{"compound": "amorphous SiO2 film surface with an areal OH density of 4.1/nm²", "system": "bis(acetylacetonato)dicarbonylruthenium adsorbed on a full inhibitor layer of acetic acid (bound by AcOH + OH* → C2H3O2* + H2O; 3.4 per nm²), surface cell area 1.45 nm²", "method": "transition-state theory on rev-vdW-DF2//r²SCAN+rVV10", "remark": "not checked against measurements; crowded by its periodic images; one patch of a glass that a learned potential made; the slab has a lower form; with estimated vibrations", "molecular desorption activation energy from the local Arrhenius slope at 250 °C [eV]": 0.78, "log10 k_des (k_des in s⁻¹) for desorption of the intact molecule at 150 °C": 9.3, "log10 k_des (k_des in s⁻¹) for desorption of the intact molecule at 250 °C": 11.2, "log10 k_des (k_des in s⁻¹) for desorption of the intact molecule at 350 °C": 12.4}
{"compound": "bare ruthenium(0001)", "system": "tetrakis(tert-butoxo)hafnium adsorbed on a full inhibitor layer of trimethoxy(propyl)silane (bound by Si(nPr)(OMe)3 → SiC6H15O3* + ½ H2; 1.9 per nm²), surface cell area 1.57 nm²", "method": "transition-state theory on r²SCAN+rVV10", "remark": "not checked against measurements; with estimated vibrations", "molecular desorption activation energy from the local Arrhenius slope at 250 °C [eV]": 0.90, "log10(ν_des / s⁻¹) for desorption of the intact molecule at 250 °C": 20.8, "log10 k_des (k_des in s⁻¹) for desorption of the intact molecule at 150 °C": 10.1, "log10 k_des (k_des in s⁻¹) for desorption of the intact molecule at 250 °C": 12.1}
{"compound": "β-Si3N4(0001) with 6.0 OH and 6.0 NH per nm²", "system": "Mo(C6H6)2 adsorbed, 1.50 nm² cell", "method": "transition-state theory on r²SCAN+rVV10", "remark": "not checked against measurements; a structure isn't fully relaxed; the slab has a lower form", "molecular desorption activation energy from the local Arrhenius slope at 250 °C [eV]": 0.58, "log10(ν_des / s⁻¹) for desorption of the intact molecule at 250 °C": 16.6, "log10 k_des (k_des in s⁻¹) for desorption of the intact molecule at 150 °C": 9.7, "log10 k_des (k_des in s⁻¹) for desorption of the intact molecule at 250 °C": 11.0, "log10 k_des (k_des in s⁻¹) for desorption of the intact molecule at 350 °C": 11.9, "log10 k_des (k_des in s⁻¹) for desorption of the intact molecule at 450 °C": 12.5}
{"compound": "amorphous Al2O3 film surface with an areal OH density of 7.2/nm²", "system": "MoO2Cl2 adsorbed on a full inhibitor layer of 1,2-ethanedithiol (bound by ethanedithiol + OH* → C2H5S2* + H2O; 2.7 per nm²), surface cell area 1.11 nm²", "method": "transition-state theory on ωB97M-V//r²SCAN+rVV10", "remark": "not checked against measurements; one patch of a glass that a learned potential made; the slab has a lower form; with estimated vibrations", "molecular desorption activation energy from the local Arrhenius slope at 400 °C [eV]": 1.02, "log10 k_des (k_des in s⁻¹) for desorption of the intact molecule at 250 °C": 8.7, "log10 k_des (k_des in s⁻¹) for desorption of the intact molecule at 400 °C": 10.9, "log10 k_des (k_des in s⁻¹) for desorption of the intact molecule at 550 °C": 12.3}
{"compound": "bare W(110)", "system": "bis(cyclopentadienyl)dimethylhafnium adsorbed on a full inhibitor layer of pyridine (bound by pyridine → C5H4N* + ½ H2; 4.7 per nm²), 1.48 nm² cell", "method": "transition-state theory on r²SCAN+rVV10", "remark": "not checked against measurements; with estimated vibrations", "molecular desorption activation energy from the local Arrhenius slope at 250 °C [eV]": 0.58, "log10(ν_des / s⁻¹) for desorption of the intact molecule at 250 °C": 17.8, "log10 k_des (k_des in s⁻¹) for desorption of the intact molecule at 150 °C": 10.9, "log10 k_des (k_des in s⁻¹) for desorption of the intact molecule at 250 °C": 12.2}
{"compound": "amorphous HfO2 film surface with an areal OH density of 6.7/nm²", "system": "tris(dimethylamino)(methyl)silane adsorbed, surface cell area 1.19 nm²", "method": "transition-state theory on r²SCAN+rVV10", "remark": "not checked against measurements; one patch of a glass that a learned potential made", "molecular desorption activation energy from the local Arrhenius slope at 250 °C [eV]": 1.14, "log10(ν_des / s⁻¹) for desorption of the intact molecule at 250 °C": 19.8, "log10 k_des (k_des in s⁻¹) for desorption of the intact molecule at 150 °C": 6.2, "log10 k_des (k_des in s⁻¹) for desorption of the intact molecule at 250 °C": 8.8, "log10 k_des (k_des in s⁻¹) for desorption of the intact molecule at 350 °C": 10.5, "log10 k_des (k_des in s⁻¹) for desorption of the intact molecule at 450 °C": 11.8}
{"compound": "bare copper(111)", "system": "bis(cyclopentadienyl)cobalt adsorbed on a full inhibitor layer of butanethiol (bound by BuSH → C4H9S* + ½ H2; 6.1 per nm²), less one molecule per cell,, surface cell area 1.48 nm²", "method": "transition-state theory on r²SCAN+rVV10", "remark": "not checked against measurements; with estimated vibrations", "molecular desorption activation energy from the local Arrhenius slope at 250 °C [eV]": 0.50, "log10(ν_des / s⁻¹) for desorption of the intact molecule at 250 °C": 16.5, "log10 k_des (k_des in s⁻¹) for desorption of the intact molecule at 150 °C": 10.4, "log10 k_des (k_des in s⁻¹) for desorption of the intact molecule at 250 °C": 11.6, "log10 k_des (k_des in s⁻¹) for desorption of the intact molecule at 350 °C": 12.4}
{"compound": "clean TiN(100)", "system": "tetrakis(dimethylamido)zirconium adsorbed, surface cell area 1.16 nm²", "method": "transition-state theory on rev-vdW-DF2//r²SCAN+rVV10", "remark": "not checked against measurements", "molecular desorption activation energy from the local Arrhenius slope at 250 °C [eV]": 2.56, "log10 k_des (k_des in s⁻¹) for desorption of the intact molecule at 150 °C": -6.6, "log10 k_des (k_des in s⁻¹) for desorption of the intact molecule at 250 °C": -0.8, "log10 k_des (k_des in s⁻¹) for desorption of the intact molecule at 350 °C": 3.2, "log10 k_des (k_des in s⁻¹) for desorption of the intact molecule at 450 °C": 6.0}
{"compound": "amorphous TiO2 film surface with an areal OH density of 4.1/nm²", "system": "TiCl4 adsorbed on a full inhibitor layer of bis(dimethylamino)dimethylsilane (bound by SiMe2(NMe2)2 + H* → SiC4H12N* + C2H7N; 2.0 per nm²), less one molecule per cell,, surface cell area 1.46 nm²", "method": "transition-state theory on r²SCAN+rVV10", "remark": "not checked against measurements; one patch of a glass that a learned potential made; with estimated vibrations", "molecular desorption activation energy from the local Arrhenius slope at 250 °C [eV]": 1.04, "log10(ν_des / s⁻¹) for desorption of the intact molecule at 250 °C": 17.1, "log10 k_des (k_des in s⁻¹) for desorption of the intact molecule at 150 °C": 4.7, "log10 k_des (k_des in s⁻¹) for desorption of the intact molecule at 250 °C": 7.0, "log10 k_des (k_des in s⁻¹) for desorption of the intact molecule at 350 °C": 8.6}
{"compound": "bare molybdenum(110)", "system": "MoCl5 adsorbed on a full inhibitor layer of butanal (bound by butanal → C4H7O* + ½ H2; 5.9 per nm²), less one molecule per cell,, surface cell area 1.54 nm²", "method": "transition-state theory on r²SCAN+rVV10", "remark": "not checked against measurements; each molecule is taken to wait as the bound ion; the adsorbed precursor is ionized, so this holds only at about one per cell; with estimated vibrations", "molecular desorption activation energy from the local Arrhenius slope at 400 °C [eV]": 1.69, "log10(ν_des / s⁻¹) for desorption of the intact molecule at 400 °C": 16.8, "log10 k_des (k_des in s⁻¹) for desorption of the intact molecule at 250 °C": 0.6, "log10 k_des (k_des in s⁻¹) for desorption of the intact molecule at 400 °C": 4.2, "log10 k_des (k_des in s⁻¹) for desorption of the intact molecule at 550 °C": 6.5}